{"formula": "Cu(111) (clean surface)", "case": "reaction Ru(EtCp)2 → C14H17Ru* + H* (by C-H scission; Ru(EtCp)2 = bis(ethylcyclopentadienyl)ruthenium) at a full inhibitor layer of hexafluoroacetylacetone (enol) (bound by Hhfac → C5HO2F6* + ½ H2; 2.7 per nm²), less one molecule per cell,, 1.48 nm² cell, gas at 10 Pa", "xc": "transition-state theory on optB88-vdW//r2SCAN+rVV10", "remark": "not checked against measurements; an unconfirmed saddle; the inhibitors move aside, over an unknown barrier; with estimated vibrations", "Arrhenius activation energy of the reaction from the adsorbed state at 250 °C [eV]": 1.71, "decadic logarithm of the rate coefficient in s⁻¹ for reaction out of the adsorbed state at 250 °C": -2.6, "lg(k_rev/s⁻¹), T = 250 °C": 3.0, "log10 γ (γ = reaction probability per collision) at 250 °C": -7.3}
{"formula": "Ru(0001) (clean surface)", "case": "reaction HfCl4 → HfCl3* + Cl* at a full inhibitor layer of benzenethiol (bound by PhSH → C6H5* + S* + ½ H2; 1.9 per nm²), 1.57 nm² cell, gas at 10 Pa", "xc": "transition-state theory on optB88-vdW//r2SCAN+rVV10", "remark": "not checked against measurements; a higher saddle may lie on the way; from a constrained structure, not a true saddle; the inhibitors move aside, over an unknown barrier; with estimated vibrations", "Arrhenius activation energy of the reaction from the adsorbed state at 250 °C [eV]": 0.36, "decadic logarithm of the rate coefficient in s⁻¹ for reaction out of the adsorbed state at 250 °C": 9.7, "lg(k_rev/s⁻¹), T = 250 °C": 8.9, "log10(r_fwd / s⁻¹) per site at 250 °C, reverse reaction neglected": 3.1}
{"formula": "amorphous SiO2 with 4.1 OH per nm²", "case": "reaction Mo(CO)6 → Mo(CO)5* + CO at a full inhibitor layer of bis(dimethylamino)dimethylsilane (bound by SiMe2(NMe2)2 + H* → SiC4H12N* + C2H7N; 2.1 per nm²), less one molecule per cell,, 1.45 nm² cell, gas at 10 Pa", "xc": "transition-state theory on HSE06-D3(BJ)//r2SCAN+rVV10", "remark": "not checked against measurements; one patch of a glass that a learned potential made; the reference layer relaxed to a lower form; the slab has a lower form; with estimated vibrations", "Arrhenius activation energy of the reaction from the adsorbed state at 250 °C [eV]": 1.44, "decadic logarithm of the rate coefficient in s⁻¹ for reaction out of the adsorbed state at 250 °C": -1.1, "lg(k_rev/s⁻¹), T = 250 °C": 10.7, "EA (Arrhenius) for volatile product desorption at 250 °C [eV]": 0.11, "decadic logarithm of the rate constant for release of the gaseous product from the surface in s⁻¹ at 250 °C": 12.4, "log10 γ (γ = reaction probability per collision) at 250 °C": -12.0}
{"formula": "β-Si3N4(0001) with 6.0 OH/nm² and 6.0 NH/nm²", "case": "reaction O-H* + Hf(MeCp)2Me(OMe) → O-Hf(MeCp)2(OMe)* + CH4 (Hf(MeCp)2Me(OMe) = methoxo(methyl)bis(methylcyclopentadienyl)hafnium), 1.50 nm² cell, gas at 10 Pa", "xc": "transition-state theory on HSE06-D3(BJ)//r2SCAN+rVV10", "remark": "r2SCAN+rVV10 missed its lab check on sticking probabilities; a lower path may exist; the slab has a lower form; with estimated vibrations", "Arrhenius activation energy of the reaction from the adsorbed state at 250 °C [eV]": 0.84, "decadic logarithm of the rate coefficient in s⁻¹ for reaction out of the adsorbed state at 250 °C": 6.0, "lg(k_rev/s⁻¹), T = 250 °C": -9.7, "log10 γ (γ = reaction probability per collision) at 250 °C": -3.2}
{"formula": "bare TiN(100) slab", "case": "reaction [C4H10N]* + MoO2Cl2 → Cl* + [C4H10N]MoO2Cl* at a full inhibitor layer of butylamine (bound by BuNH2 → C4H10N* + ½ H2; 5.6 per nm²), 1.78 nm² cell, gas at 10 Pa", "xc": "transition-state theory on optB88-vdW//r2SCAN+rVV10", "remark": "not checked against measurements; from a constrained structure, not a true saddle; the top may be a constrained point on the way into the layer; with estimated vibrations", "Arrhenius activation energy of the reaction from the adsorbed state at 400 °C [eV]": 0.52, "decadic logarithm of the rate coefficient in s⁻¹ for reaction out of the adsorbed state at 400 °C": 8.3, "lg(k_rev/s⁻¹), T = 400 °C": -9.3, "log10 γ (γ = reaction probability per collision) at 400 °C": -4.0}
{"formula": "a-Al2O3 (7.2 OH/nm²)", "case": "reaction [C2H5O]* + MoOCl4 → Cl* + [C2H5O]MoOCl3 at a full inhibitor layer of ethanol (bound by EtOH + OH* → C2H5O* + H2O; 5.4 per nm²), 1.11 nm² cell, gas at 10 Pa", "xc": "transition-state theory on HSE06-D3(BJ)//r2SCAN+rVV10", "remark": "not checked against measurements; from a constrained structure, not a true saddle; one patch of a glass that a learned potential made; the slab has a lower form; with estimated vibrations", "Arrhenius activation energy of the reaction from the adsorbed state at 400 °C [eV]": 0.32, "decadic logarithm of the rate coefficient in s⁻¹ for reaction out of the adsorbed state at 400 °C": 10.5, "lg(k_rev/s⁻¹), T = 400 °C": 7.3, "log10 γ (γ = reaction probability per collision) at 400 °C": -3.3}
{"formula": "bare W(110)", "case": "reaction SiH3(NiPr2) → SiH2(NiPr2)* + H* (SiH3(NiPr2) = (diisopropylamino)silane) at a full inhibitor layer of (dimethylamino)trimethylsilane (bound by SiMe3(NMe2) → SiC5H14N* + ½ H2; 2.0 per nm²), less one molecule per cell,, 1.48 nm² cell, gas at 10 Pa", "xc": "transition-state theory on optB88-vdW//r2SCAN+rVV10", "remark": "not checked against measurements; with estimated vibrations", "Arrhenius activation energy of the reaction from the adsorbed state at 250 °C [eV]": 0.05, "decadic logarithm of the rate coefficient in s⁻¹ for reaction out of the adsorbed state at 250 °C": 12.6, "lg(k_rev/s⁻¹), T = 250 °C": 9.2, "log10 γ (γ = reaction probability per collision) at 250 °C": 0.0}
{"formula": "Mo(110) (clean surface)", "case": "reaction MoCl5 → MoCl4* + Cl* at a full inhibitor layer of acetylacetone (enol) (bound by Hacac → C5H7O2* + ½ H2; 3.3 per nm²), less one molecule per cell,, 1.54 nm² cell, gas at 10 Pa", "xc": "transition-state theory on optB88-vdW//r2SCAN+rVV10", "remark": "not checked against measurements; an unconfirmed saddle; with estimated vibrations", "Arrhenius activation energy of the reaction from the adsorbed state at 400 °C [eV]": 0.53, "decadic logarithm of the rate coefficient in s⁻¹ for reaction out of the adsorbed state at 400 °C": 9.2, "lg(k_rev/s⁻¹), T = 400 °C": 12.7, "log10(r_fwd / s⁻¹) per site at 400 °C, reverse reaction neglected": 4.1}